Simulation summary

With r²SCAN+rVV10, we obtain for BiAs3Sb4Se6Te6 [Pm] (remark: doubtful: it includes the strain energy of another functional's geometry) a formation enthalpy of -0.14 eV per atom.

Calculations on InAl3Y2N6 [C2/m] with r2SCAN (remark: doubtful) yield a hole effective mass (harmonic mean over directions) of 0.550 mₑ.